First-principles data

Crystal & Space group & Case & Functional & Mean density of states in a window of roughly ±0.4 eV centred on E$_{F}$ [states/eV per atom] \\
\hline
TiTaCu & P4/nmm & - & r2SCAN+SOC & 0.905 \\
ScPt$_{12}$Sn$_{3}$ & P4/mmm & neutral point defect V$_{\mathrm{Pt}}$ (site 5 of 5), 32-site supercell & PBEsol & 0.429 \\